## gaseous GeH3(CF3), name: (trifluoromethyl)germane
binary-encounter-Bethe (BEB) theory on G0W0 levels//ωB97X-D3(BJ) results
remark: not checked against measurements
electron-impact TICS at 200 eV: 7.83 Å²
electron-impact TICS at 500 eV: 4.93 Å²
electron-impact TICS at 1000 eV: 3.08 Å²

## gaseous BH2F, name: fluoroborane
binary-encounter-Bethe (BEB) theory on G0W0 levels//ωB97X-D3(BJ) results
remark: not checked against measurements
electron-impact TICS at 200 eV: 3.04 Å²
electron-impact TICS at 500 eV: 1.91 Å²
electron-impact TICS at 1000 eV: 1.19 Å²

## gaseous BF(OH)2, name: fluorodihydroxyborane
binary-encounter-Bethe (BEB) theory on G0W0 levels//ωB97X-D3(BJ) results
remark: not checked against measurements
electron-impact TICS at 200 eV: 5.67 Å²
electron-impact TICS at 500 eV: 3.64 Å²
electron-impact TICS at 1000 eV: 2.29 Å²